At the DFT (r2SCAN) level, orthorhombic Y$_{2}$Au$_{2}$Si$_{3}$ (Cmcm) shows a ρλ along the worst axis of 57.6 ×10⁻¹⁶ Ω m².

At the DFT (r2SCAN) level, orthorhombic CaHf$_{2}$ZrN$_{4}$ (Imma) shows a CIELAB lightness of 75, an a* coordinate in CIELAB color space of 13, a b* value of 69 and a C* of 71.

At the r²SCAN+U+rVV10 level, trigonal CsSrMn$_{2}$Br$_{8}$ (P$\bar{3}$) shows a Cs 5p PDOS per atom integrated over occupied states of 6.0, a Cs 5p-band center vs. E$_{F}$ (occupied states) of -6.84 eV, a Mn 3d PDOS per atom integrated over occupied states of 5.2, a Mn 3d-band center vs. E$_{F}$ (occupied states) of -3.06 eV, a Br 4p PDOS per atom integrated over occupied states of 5.6 and a Br 4p-band center vs. E$_{F}$ (occupied states) of -1.56 eV.

According to r²SCAN+rVV10, Tl2BiSbSe4 (Imma) has an absorptive part of the interband relative permittivity at 0.5 eV of 2.6, an absorptive part of the interband relative permittivity at 0.75 eV of 4.0, an absorptive part of the interband relative permittivity at 1 eV of 5.9, an absorptive part of the interband relative permittivity at 1.25 eV of 10, an absorptive part of the interband relative permittivity at 1.5 eV of 14 and an absorptive part of the interband relative permittivity at 2 eV of 25.

According to DFT (r2SCAN), rhombohedral Ca$_{4}$AgZn$_{3}$ (R$\bar{3}$m) has an Ag 4d PDOS per atom integrated over occupied states of 9.9, an Ag 4d-band center vs. E$_{F}$ (occupied states) of -4.95 eV, a Zn 3d PDOS per atom integrated over occupied states of 10 and a Zn 3d-band center vs. E$_{F}$ (occupied states) of -7.16 eV.

At the DFT (r2SCAN) level, orthorhombic BaLaSn$_{2}$ (Cmcm) shows a stiffness matrix element C$_{11}$ of 69.8 GPa, a stiffness matrix element C$_{12}$ of 21.8 GPa, a stiffness matrix element C$_{13}$ of 32.9 GPa, a stiffness matrix element C$_{22}$ of 64.2 GPa, a stiffness matrix element C$_{23}$ of 18.0 GPa and a stiffness matrix element C$_{33}$ of 80.4 GPa.

At the DFT (r2SCAN) level, SrCoN3 (C2/m) shows a largest sphere-integrated spin magnetisation of 1.11 μB.

According to DFT (r2SCAN), TlCuHfS3 (Cmcm) has a Tl 6s PDOS per atom integrated over occupied states of 1.9, a centre of gravity of the occupied Tl 6s states with respect to the top of the valence band of -4.84 eV, a Tl 6p PDOS per atom integrated over occupied states of 0.9, a Cu 3d PDOS per atom integrated over occupied states of 9.6, a centre of gravity of the occupied Cu 3d states with respect to the top of the valence band of -2.41 eV and a Hf 5d PDOS per atom integrated over occupied states of 2.7.

According to r²SCAN+rVV10, trigonal Hg$_{2}$NbF$_{6}$ (P$\bar{3}$1m) has a ħω_p of 3.09 eV, a Fermi-surface rms average of v$_{F}$ of 9.54 ×10⁵ m/s, a product of electrical resistivity ρ and carrier mean free path λ of 48.9 ×10⁻¹⁶ Ω m², a ħω_p,min of 0.10 eV, a plasma frequency along the direction where it is highest of 3.79 eV and a resistivity scaling figure of merit ρλ for the best axis of 32.6 ×10⁻¹⁶ Ω m².

At the DFT (r2SCAN) level, Ta2Nb5Ru (Pbam) shows a volume-normalised absorption cross-section of a small spherical particle in water over 400–700 nm of 12 μm²/μm³ and a volume-normalised absorption cross-section of a small spherical particle in water over 700–1350 nm of 4.0 μm²/μm³.

At the r²SCAN+rVV10 level, monoclinic NaPb$_{2}$LaCl$_{8}$ (P2/m) shows a distance to the convex hull of 93 meV/atom, a cohesive energy E$_{c}$ of 3.80 eV/atom, a theoretical density of 3.90 g/cc and a DFT+SOC formation energy of -1.906 eV/atom.

At the r²SCAN+rVV10 level, monoclinic Rb$_{3}$LaTb$_{2}$Se$_{6}$ (C2/m) shows a shortest Tb–Se bond length of 2.90 angstrom, a shortest La–Se bond length of 3.00 angstrom and a shortest Rb–Se bond length of 3.37 angstrom.

At the DFT (r2SCAN) level, Ca2Rh3 (Cmce) shows an electric field gradient V$_{zz}$ at Ca of -1.61 ×10²¹ V/m², a calcium electric field gradient (EFG) asymmetry parameter of 0.62, a magnitude of the Ca quadrupole coupling constant of 1.58 MHz and a highest NQR transition frequency for Ca of 0.326 MHz.

According to DFT (r2SCAN), trigonal TiNb$_{3}$Al$_{2}$C$_{2}$ (P3m1) has a stiffness matrix element C$_{11}$ of 330 GPa, a stiffness matrix element C$_{12}$ of 100 GPa, a stiffness matrix element C$_{13}$ of 105 GPa, a stiffness matrix element C$_{33}$ of 308 GPa, a stiffness matrix element C$_{44}$ of 139 GPa and a stiffness matrix element C$_{14}$ of 4.5 GPa.

According to DFT (r2SCAN), the Mössbauer signal from 99Ru nuclei in monoclinic TaNbRu$_{2}$Sb$_{2}$ (Pm) has an average Mössbauer isomer shift (IS) referenced to ruthenium metal of -0.19 mm/s.

According to DFT (r2SCAN), MgPdPt4As (P4/mmm) has a shortest Pt–As bond length of 2.52 angstrom and a shortest Mg–Pd bond length of 2.79 angstrom.

According to r²SCAN+rVV10, triclinic C$_{20}$H$_{16}$N$_{6}$O$_{8}$S$_{2}$ (P$\bar{1}$) has a volume per atom of 9.8 Å3/atom.

According to DFT (r2SCAN), hexagonal La$_{3}$RhIn$_{5}$ (P$\bar{6}$2m) has a stiffness matrix element C$_{11}$ of 102 GPa, a stiffness matrix element C$_{12}$ of 42.4 GPa, a stiffness matrix element C$_{13}$ of 44.4 GPa, a stiffness matrix element C$_{33}$ of 107 GPa and a stiffness matrix element C$_{44}$ of 50.1 GPa.

According to DFT (r2SCAN), LiAg5F6 (C2/m) has an electric field gradient V$_{zz}$ at Li of -0.023 ×10²¹ V/m², a lithium electric field gradient (EFG) asymmetry parameter of 0.02, a magnitude of the Li quadrupole coupling constant of 0.023 MHz and a highest NQR transition frequency for Li of 0.011 MHz.

At the r²SCAN+U level, orthorhombic ScPuO$_{3}$ (Pnma) shows a volume per atom of 12.9 Å3/atom.

According to DFT (r2SCAN), hexagonal YPd$_{3}$Ga$_{2}$ (P6$_{3}$/mmc) has a volume-normalised absorption cross-section of a small spherical particle in water over 400–700 nm of 27 μm²/μm³ and a volume-normalised absorption cross-section of a small spherical particle in water over 700–1350 nm of 5.3 μm²/μm³.

At the DFT (r2SCAN) level, orthorhombic Pd$_{2}$HfSi (Cmcm) (remark: metallic, and in good metals electrons carry most of the heat) shows a K/μ of 2.55, a longitudinal sound velocity of 5.08 km s⁻¹, a transverse wave speed c$_{T}$ of 2.58 km s⁻¹, an average sound speed v$_{avg}$ of 2.89 km s⁻¹, a Debye temperature T$_{D}$ of 343 K and a minimum phonon thermal conductivity of 0.90 W/(m K).

According to DFT (r2SCAN), trigonal Ni$_{2}$Ga$_{3}$ (P$\bar{3}$m1) has an average Ni Bader charge of -0.47 e and an average Ga Bader charge of 0.31 e.

At the DFT (r2SCAN) level, orthorhombic La$_{4}$GeCBi (Cmcm) shows an electric field gradient V$_{zz}$ at Bi of -17.4 ×10²¹ V/m², a bismuth electric field gradient (EFG) asymmetry parameter of 0.65, a magnitude of the Bi quadrupole coupling constant of 178 MHz and a highest NQR transition frequency for Bi of 28.6 MHz.